Computed values

low-density a-InGaZnO4 (ρ = 5.53 g/cm³), Ga atom (bonded to 4 O; to 5 O without the defect; 3.02 Å from the defect) at interstitial H (charge -1; as a hydroxyl; nearest metals In at 2.5 Å, In at 2.7 Å, Ga at 2.9 Å, In at 3.0 Å and Ga at 3.0 Å) by r²SCAN (remark: not checked against measurements; a learned potential made the glass; it may ionize in a larger cell; metals trap two of the electrons, and in HSE06 such forms are almost never as stable as charge +1; without the cell's charged background, about 0.2 eV higher per unit of positive charge; with the core hole its sign may differ) -> initial-state gallium 1s core-electron binding energy minus its mean value in the film without defects -0.25 eV, Ga 1s binding energy shift without final-state effects, relative to the same atom in the absence of the defect -0.29 eV